Simulation summary

CsKB2Br8 (P-3)
functional: r2SCAN+rVV10
V_zz at the Cs nucleus: 3.29 ×10²¹ V/m²
asymmetry parameter η of the Cs EFG tensor: 0.00
absolute value of eQV_zz/h at the cesium nucleus: 0.273 MHz
highest zero-field quadrupole resonance frequency of the Cs nuclei: 0.059 MHz
V_zz at the K nucleus: -0.38 ×10²¹ V/m²
asymmetry parameter η of the K EFG tensor: 0.00

Al2Cu4MgSc (P4/mmm)
functional: DFT-r2SCAN
V_zz at the Sc nucleus: -0.43 ×10²¹ V/m²
asymmetry parameter η of the Sc EFG tensor: 0.00
absolute value of eQV_zz/h at the scandium nucleus: 2.26 MHz
highest zero-field quadrupole resonance frequency of the Sc nuclei: 0.485 MHz
V_zz at the Mg nucleus: 0.23 ×10²¹ V/m²
asymmetry parameter η of the Mg EFG tensor: 0.00

Cu4Sc3Ge2 (P-62m)
functional: DFT-r2SCAN
V_zz at the Sc nucleus: -1.50 ×10²¹ V/m²
asymmetry parameter η of the Sc EFG tensor: 0.40
absolute value of eQV_zz/h at the scandium nucleus: 7.96 MHz
highest zero-field quadrupole resonance frequency of the Sc nuclei: 1.68 MHz
V_zz at the Ge nucleus: -7.98 ×10²¹ V/m²
asymmetry parameter η of the Ge EFG tensor: 0.00

NaGa2I3 (I4/mmm)
functional: r2SCAN+rVV10
V_zz at the Na nucleus: -0.17 ×10²¹ V/m²
asymmetry parameter η of the Na EFG tensor: 0.00
absolute value of eQV_zz/h at the sodium nucleus: 0.428 MHz
highest zero-field quadrupole resonance frequency of the Na nuclei: 0.214 MHz
V_zz at the Ga nucleus: 0.78 ×10²¹ V/m²
asymmetry parameter η of the Ga EFG tensor: 0.00

AlCuNa2P2 (Ibam)
functional: DFT-r2SCAN
V_zz at the Na nucleus: 0.44 ×10²¹ V/m²
asymmetry parameter η of the Na EFG tensor: 0.61
absolute value of eQV_zz/h at the sodium nucleus: 1.10 MHz
highest zero-field quadrupole resonance frequency of the Na nuclei: 0.582 MHz
V_zz at the Cu nucleus: -0.53 ×10²¹ V/m²
asymmetry parameter η of the Cu EFG tensor: 0.72

FeTiSbO6 (P-31c)
functional: r2SCAN+U
V_zz at the Fe nucleus: 0.012 ×10²¹ V/m²
asymmetry parameter η of the Fe EFG tensor: 0.00
V_zz at the Ti nucleus: 2.18 ×10²¹ V/m²
asymmetry parameter η of the Ti EFG tensor: 0.00
absolute value of eQV_zz/h at the titanium nucleus: 13.0 MHz
highest zero-field quadrupole resonance frequency of the Ti nuclei: 2.79 MHz

C4H16ClI5N8S4 (P21/c)
functional: r2SCAN+rVV10
V_zz at the Cl nucleus: -4.22 ×10²¹ V/m²
asymmetry parameter η of the Cl EFG tensor: 0.05
absolute value of eQV_zz/h at the chlorine nucleus: 8.33 MHz
highest zero-field quadrupole resonance frequency of the Cl nuclei: 4.17 MHz

Pd2BaSi2 (C2/c)
functional: DFT-r2SCAN
V_zz at the Ba nucleus: 3.83 ×10²¹ V/m²
asymmetry parameter η of the Ba EFG tensor: 0.71
absolute value of eQV_zz/h at the barium nucleus: 21.9 MHz
highest zero-field quadrupole resonance frequency of the Ba nuclei: 11.8 MHz
V_zz at the Pd nucleus: 6.58 ×10²¹ V/m²
asymmetry parameter η of the Pd EFG tensor: 0.97